DFT results

With r2SCAN+rVV10, we obtain for AgCdInSe₃ (space group Cm, No. 8) (at 300 K) an ω at 50% κ_ph accumulation of 32 cm⁻¹ and an ω at 90% κ_ph accumulation of 97 cm⁻¹.
Calculations on Sr₃GeO₅ (space group P4/ncc, No. 130) (at 300 K) with r2SCAN meta-GGA yield an ω at 50% κ_ph accumulation of 53 cm⁻¹ and an ω at 90% κ_ph accumulation of 149 cm⁻¹.
Calculations on Cu₂MgSiS₄ (space group Pmn2₁, No. 31) (at 600 K) with r2SCAN meta-GGA yield an ω at 50% κ_ph accumulation of 37 cm⁻¹ and an ω at 90% κ_ph accumulation of 70 cm⁻¹.
With r2SCAN+rVV10, we obtain for Rb₂CeSc₂S₆ (space group C2/m, No. 12) (at 300 K) an ω at 50% κ_ph accumulation of 46 cm⁻¹ and an ω at 90% κ_ph accumulation of 164 cm⁻¹.